{"compound": "[Ru(C₄H₃O₆)(OH)(H₂O)₂] in aqueous solution", "system": "octahedral, triplet, ligand bound by 1 alcohol O and 2 carboxyl O, protonated at alcohol O; ligand, in any protonation state: L-tartrate", "method": "B3LYP-D4/C-PCM with no outer waters", "O-H bond length of the most positive H [Å]": 0.974, "zero-point energy [kJ/mol]": 382.5, "coordination number of Ru": 6}
{"compound": "[Mn(C₆H₄O₂)₂(H₂O)]²⁻(aq)", "system": "distorted trigonal bipyramidal, sextet, ligand bound by 4 phenolic O; ligand, in any protonation state: catecholate", "method": "B3LYP-D4/C-PCM with no outer waters", "O-H bond length of the most positive H [Å]": 0.970, "zero-point energy [kJ/mol]": 511.6, "coordination number of Mn": 5}
{"compound": "aqueous [Cu(C₁₀H₈N₂)(H₂O)₂]⁺ ion", "system": "distorted tetrahedral, singlet, ligand bound by 2 ring N; ligand, in any protonation state: 2,2′-bipyridine", "method": "B3LYP-D4/C-PCM with no outer waters", "O-H bond length of the most positive H [Å]": 0.970, "zero-point energy [kJ/mol]": 544.0, "coordination number of Cu": 4}